Nb5BGe3 (P63/mcm), Sb substituting for Ge, 16.7% Sb
functional: r2SCAN-L
DOS near E_F (about ±0.4 eV): 0.542 states/eV per atom

ordered Sn0.2Ge0.6Si0.2 (#8), neutral V_Ge (next to 3 Si and 1 Sn), 30-atom cell
functional: HSE
DOS near E_F (about ±0.4 eV): 0.174 states/eV per atom

BaTeSe2 (#99), Bi_Se, 12.5% Bi
functional: PBEsol+D3(BJ)
remark: doubtful
DOS near E_F (about ±0.4 eV): 0.291 states/eV per atom

LaY2AlC (P4/mmm), neutral C vacancy, 40-atom cell
functional: HSE12s
DOS near E_F (about ±0.4 eV): 0.335 states/eV per atom

HfNbPtS6 (P3m1), neutral S-on-Hf antisite, 36-atom cell
functional: r2SCAN+D3(BJ)
DOS near E_F (about ±0.4 eV): 0.222 states/eV per atom

ordered HfSe1.5Te0.5 (#12)
functional: HSE06+D3(BJ)
DOS near E_F (about ±0.4 eV): 0.095 states/eV per atom

Hf5ZrC4N2 (#156), neutral C_N (site 1 of 2), 48-atom cell
functional: SCAN+rVV10
DOS near E_F (about ±0.4 eV): 0.166 states/eV per atom

Mn3CuO4 (Fmmm)
functional: GGA-PBEsol
DOS near E_F (about ±0.4 eV): 0.447 states/eV per atom
spin polarization P close to the Fermi level: -39.35 %
largest atomic spin magnetic moment: 2.908 Bohr magnetons